Simulation summary

When sulfur hopping between interstitial positions in Si3 Ti5 in P6_3/mcm is calculated with r2SCAN+rVV10 on rescaled r2SCAN geometries (remark: not checked against measurements; a lower path may have been missed), the Em (3D diffusion, without ZPE) is 6.34 eV and the 3D diffusion barrier with r2SCAN zero-point correction is 6.33 eV.